HSE06 on r²SCAN geometries predicts that an In atom (neighbours O at 2.06, 2.13, 2.13, 2.24 and 2.33 Å; nearest metal In at 3.22 Å; 2.09 Å from the defect) at an O vacancy (charge +1; the missing O was bonded to 2 In, 1 Ga and 1 Zn; nearest metals In at 1.8 Å, In at 2.1 Å, Ga at 2.1 Å, Zn at 2.7 Å and In at 3.1 Å) in InGaZnO4 (amorphous) (remark: a learned potential made the glass) has a net s spin on the atom (in its PAW sphere) of 0.046 electrons, a net p spin on the atom (in its PAW sphere) of 0.031 electrons and a net d spin on the atom (in its PAW sphere) of 0.011 electrons.